First-principles data

compound; symmetry; theory; result
SrMo2O5(SeO3)2; P-1; r²SCAN+rVV10; "single-axis rms displacement u_rms (Sr, 0 K) 0.043 Å; single-axis rms displacement u_rms (Mo, 0 K) 0.035 Å; single-axis rms displacement u_rms (Se, 0 K) 0.038 Å; single-axis rms displacement u_rms (O, 0 K) 0.062 Å"
Ca2AgCuF8; P-1; r2SCAN; "single-axis rms displacement u_rms (Ag, 0 K) 0.040 Å; single-axis rms displacement u_rms (Ca, 0 K) 0.048 Å; single-axis rms displacement u_rms (Cu, 0 K) 0.046 Å; single-axis rms displacement u_rms (F, 0 K) 0.064 Å"